CaCdZnSb2 (P3m1), temperature: 300, bands: hse06, carriers: electrons, doping: 19 by phonons at Γ and the response to a field (r²SCAN) -> static permittivity entered in the AMSET transport calculation 24.5, effective polar phonon energy 21 meV
BaBeSiSe4 (Ama2), temperature: 300, bands: hse06, carriers: holes, doping: 19 by phonons at Γ and the response to a field (r²SCAN) -> static permittivity entered in the AMSET transport calculation 8.4, effective polar phonon energy 22 meV
NiAs-type magnesium polonide (#194) by phonons at Γ and the response to a field (r²SCAN+rVV10) -> static permittivity entered in the AMSET transport calculation 21.8, effective polar phonon energy 29 meV
rock-salt barium selenide (#225), temperature: 300, bands: hse06, carriers: holes, doping: 19 by phonons at Γ and the response to a field (r²SCAN+rVV10) -> static permittivity entered in the AMSET transport calculation 11.9, effective polar phonon energy 22 meV
rhombohedral Ca<sub>3</sub>Bi<sub>2</sub>Te<sub>6</sub> (#166) by phonons at Γ and the response to a field (r²SCAN+rVV10) -> static permittivity entered in the AMSET transport calculation 28.0, effective polar phonon energy 17 meV
Ag2ZnGeSe4 (I-4), temperature: 600, bands: hse06, carriers: electrons, doping: 19 by phonons at Γ and the response to a field (r²SCAN) -> static permittivity entered in the AMSET transport calculation 11.2, effective polar phonon energy 21 meV
cubic NaMg<sub>3</sub>NbAs<sub>4</sub> (#215), temperature: 600, bands: hse06, carriers: holes, doping: 19 by phonons at Γ and the response to a field (r²SCAN) -> static permittivity entered in the AMSET transport calculation 8.1, effective polar phonon energy 30 meV
monoclinic PbSnS<sub>2</sub> (#14), temperature: 600, bands: hse06, carriers: electrons, doping: 19 by phonons at Γ and the response to a field (r²SCAN+rVV10) -> static permittivity entered in the AMSET transport calculation 32.6, effective polar phonon energy 30 meV